| crystal | symmetry | system | theory | remark | result |
|---|---|---|---|---|---|
| ordered Sc₀.₄In₀.₄Al₀.₂N | R3̄m, rhombohedral | at 1.5 GPa | optB88-vdW | - | volume 11.6 Å3/atom |
| Ga₂NAs | R3m, rhombohedral | at 3 GPa | DFT-PBEsol | - | phonon contribution to the basal-plane electrical resistivity at 300 K 36.59 uOhm cm; ρ_ph(300 K) along c 78.56 uOhm cm; total EPC strength λ 0.264; electronic mean free path ℓ at 300 K 11.61 nm |
| hcp Fe | P63/mmc | +1.5% shear strain between [0001] and [1-100] | DFT-r2SCAN | without LO-TO splitting | highest-frequency Γ mode without LO–TO splitting 339 cm^-1 |
| Cs₃Tl₂InO₆ | C2/m, monoclinic | - | DFT-r2SCAN | - | ε_s 15.4 |
| AgSi2P3 | Imm2 | - | DFT-PBEsol | without LO-TO splitting | highest-frequency Γ mode without LO–TO splitting 517 cm^-1 |
| InGa3Se4Te2 | Cm | - | DFT (LDA) | doubtful: it includes the strain energy of another functional's geometry | heat of formation -0.40 eV per atom |
| InAgCu₂Sn₈ | I4/mmm, tetragonal | - | DFT-PBEsol | - | heat of formation 0.03 eV per atom |
| SrNiO₃ | P6₃mc, hexagonal | - | DFT-PBEsol | - | m_h* (harmonic average over directions) 3.719 mₑ; Hill-averaged shear modulus G_H 25.48 GPa; polycrystalline Young's modulus (Hill) 69.39 GPa; C11 165.8 GPa; C12 51.87 GPa |
| CaMg | Cmmm, orthorhombic | - | DFT-PBEsol | - | polycrystalline shear wave velocity 3.016 km s⁻¹; elastic Debye temperature θ_D 319.8 K |
| Mn₃Al | Fm3̄m, cubic | - | DFT-HSE06 | not the ground state; doubtful | frequency of the lowest Γ-point optical mode (negative values denote imaginary frequencies) 161.9 cm^-1 |
| ScInSb₂S₆ | R3m, rhombohedral | +1.5% biaxial strain in the (0001) plane | GW (G0W0 from PBEsol) | - | computed energy band gap 1.05 eV |
| RbKAg2Se2 | P4mm | - | vdW-DF-C09 | - | electron effective mass 0.13 mₑ |
| ordered Mg₀.₅Cd₀.₂₅Hg₀.₂₅Se | Pm, monoclinic | - | DD-r2SCANH | - | computed energy band gap 2.29 eV |
| La2YInN | P4/mmm | - | DFT-PBEsol | - | volume 24.6 Å3/atom |
| NaPS₃ | Immm, orthorhombic | - | vdW-DF3-opt2 | - | volume 23.5 Å3/atom |
| AlB₂N₃ | I4̄m2, tetragonal | at 3 GPa | GW (G0W0 from HSE06) | - | computed direct gap E_g,dir 5.612 eV |